Simulation summary

## cleavage of the Si-N bond in Si(OH)3-NH2 (a Si3N4 model cluster) by aqueous F⁻, 2 further explicit waters, etchant at 1 mol/L, associative path
B3LYP-D4/C-PCM results
remark: this method missed its lab check; ωB97M-V's Si-N barriers are far below those from measured etch rates
Gibbs energy rise at 25 °C (between the two points that set ωB97M-V's barrier): 43.4 kJ/mol

## aqueous-phase Si-Si bond-breaking reaction of HF2⁻ with the SiF-Si dimer of a nine-atom Si(100) cage saturated with hydrogen (a cluster model of silicon), 3 further explicit waters, etchant at 1 mol/L, associative path
B3LYP-D4/C-PCM results
remark: this method missed its lab check
Gibbs energy rise at 25 °C (between the two points that set ωB97M-V's barrier): 66.5 kJ/mol

## aq. H2O2 oxidation of Si(OH)3-SnH3 (Si-Sn bond, SiGeSn cluster model), 3 further explicit waters, etchant at 1 mol/L, multistep oxidation
B3LYP-D4/C-PCM results
remark: this method missed its lab check
Gibbs energy rise at 25 °C (between the two points that set ωB97M-V's barrier): 53.0 kJ/mol

## water attack on SiH3–OSiH3 (molecular model of hydridosilsesquioxane) in the aqueous phase with cleavage of the Si–O bond, 3 further explicit waters, in pure water, associative path
B3LYP-D4/C-PCM results
remark: this method missed its lab check
Gibbs energy rise at 25 °C (between the two points that set ωB97M-V's barrier): 95.1 kJ/mol

## aqueous cleavage of the Si-H bond of Si-H on the dimer of a nine-atom cage cut from Si(100) and capped with H (a cluster model of silicon) by F⁻, 3 further explicit waters, etchant at 1 mol/L, associative path
B3LYP-D4/C-PCM results
remark: this method missed its lab check; B3LYP-D4 and ωB97M-V disagree, so the saddle may be misplaced; a lower path may exist
Gibbs energy rise at 25 °C (between the two points that set ωB97M-V's barrier): 177.0 kJ/mol

## aqueous cleavage of the B-O bond of B(OH)2-OSi(OH)3 (a cluster model of borosilicate glass) by water (helped by H2PO4⁻), 3 further explicit waters, etchant at 1 mol/L, associative path
B3LYP-D4/C-PCM results
remark: this method missed its lab check
Gibbs energy rise at 25 °C (between the two points that set ωB97M-V's barrier): 23.7 kJ/mol

## Ge-O bond breaking by HF(aq) in GeO2 modeled as a GeCl3-OGeH3 cluster, 3 further explicit waters, etchant at 1 mol/L, associative path
B3LYP-D4/C-PCM results
remark: this method missed its lab check
Gibbs energy rise at 25 °C (between the two points that set ωB97M-V's barrier): 57.0 kJ/mol

## Si-C bond breaking by HF in the water-solvated Si(CH3)2(OH)-CH3 cluster model of a low-permittivity organosilicate, 3 further explicit waters, etchant at 1 mol/L, dissociative path
B3LYP-D4/C-PCM results
remark: this method missed its lab check
Gibbs energy rise at 25 °C (between the two points that set ωB97M-V's barrier): 156.1 kJ/mol

## neutral Si–O bond hydrolysis in SiF3–OSiF3 (SiO2 cluster model) in water, 3 further explicit waters, in pure water, associative path
B3LYP-D4/C-PCM results
remark: this method missed its lab check
Gibbs energy rise at 25 °C (between the two points that set ωB97M-V's barrier): 22.8 kJ/mol

## aqueous oxidation of the Si-H bond of SiH(SiH3)2-H (a cluster model of silicon) by H2O2 with NH3, 3 further explicit waters, etchant at 1 mol/L, its parts already together, multistep oxidation
B3LYP-D4/C-PCM results
remark: this method missed its lab check
Gibbs energy rise at 25 °C (between the two points that set ωB97M-V's barrier): 108.0 kJ/mol

## Si-Ge bond breaking by HF(aq) in SiGe modeled as a SiH2(GeH3)-GeH3 cluster, 3 further explicit waters, etchant at 1 mol/L, associative path
B3LYP-D4/C-PCM results
remark: this method missed its lab check; ωB97M-V's barriers for Ge and SiGe are far above those from measured etch rates
Gibbs energy rise at 25 °C (between the two points that set ωB97M-V's barrier): 111.0 kJ/mol

## aqueous Si-Cl scission on post-halogen-etch Si (Si(SiH3)3-Cl cluster) with F⁻ as the attacking species, 1 further explicit water, etchant at 1 mol/L, associative path
B3LYP-D4/C-PCM results
remark: this method missed its lab check; rough, as its top isn't a saddle; with so few waters the separated reactants lie too high, so the etchant seems too reactive
Gibbs energy rise at 25 °C (between the two points that set ωB97M-V's barrier): 31.3 kJ/mol

## aqueous cleavage of the Si-O bond of Si(CH(CH3)2)(OH)2-OSiH3 (a cluster model of a low-k film or a silane's monolayer) by HF, 3 further explicit waters, etchant at 1 mol/L, associative path
B3LYP-D4/C-PCM results
remark: this method missed its lab check
Gibbs energy rise at 25 °C (between the two points that set ωB97M-V's barrier): 74.4 kJ/mol

## the aqueous cleavage of the Ge-H bond of GeH(GeH3)2-H (a cluster model of germanium) by water, 3 further explicit waters, in pure water, direct path with no adduct
B3LYP-D4/C-PCM results
remark: this method missed its lab check; ωB97M-V's barriers for Ge and SiGe are far above those from measured etch rates
Gibbs energy rise at 25 °C (between the two points that set ωB97M-V's barrier): 190.2 kJ/mol

## the aqueous cleavage of the Si-Ge bond of SiH(OH)2-GeH3 (a cluster model of SiGe) by HF, 3 further explicit waters, etchant at 1 mol/L, associative path
B3LYP-D4/C-PCM results
remark: this method missed its lab check; ωB97M-V's barriers for Ge and SiGe are far above those from measured etch rates
Gibbs energy rise at 25 °C (between the two points that set ωB97M-V's barrier): 66.4 kJ/mol

## neutral Si–N bond hydrolysis in Si(NH2)3–N(CH3)SiH3 (SiCN cluster model) in water, 3 further explicit waters, in pure water, associative path
B3LYP-D4/C-PCM results
remark: this method missed its lab check; probably overstates the barrier, as another protonated group would leave first; ωB97M-V's Si-N barriers are far below those from measured etch rates
Gibbs energy rise at 25 °C (between the two points that set ωB97M-V's barrier): 95.8 kJ/mol